Simulation summary

Formula & Symmetry & Method & Result \\
\hline
BaCuZn & P-6m2, No. 187 & DFT (r2SCAN) & zz component of the Ba electric-field-gradient tensor in its principal axis system -6.66 ×10²¹ V/m²; ηQ(Ba) 0.00; absolute value of the nuclear quadrupole coupling constant of barium 38.0 MHz; highest-frequency Ba NQR line 19.0 MHz; zz component of the Cu electric-field-gradient tensor in its principal axis system 4.34 ×10²¹ V/m²; ηQ(Cu) 0.00 \\
LiRuCl6 & C2/m & r2SCAN+rVV10 & hull distance 25 meV/atom; cohesive energy 3.06 eV per atom; mass per unit volume 2.96 g/cm3 \\